Sr2ErRuO6 (P21/c) / r2SCAN / electron mass parallel to the b-axis 0.60 mₑ / electron effective mass along [100] 0.72 mₑ